Calculated properties

hydroxylated α-cristobalite SiO2(101) (single silanols, 4.9 OH/nm²), band of the O-H stretch of weakly hydrogen-bonded OH bonded to Si (the lower in wavenumber of 2 such; one mode per cell) at the reacting site before the step O-HfCl3* + glycol → O-HfCl2(OCH2CH2OH)* + HCl (earlier: HfCl4 binds at O-H and loses Cl as HCl), supercell cross-section 1.6 nm² by rev-vdW-DF2 (remark: not checked against measurements) -> infrared intensity (per cell, field normal to the surface) 13 km/mol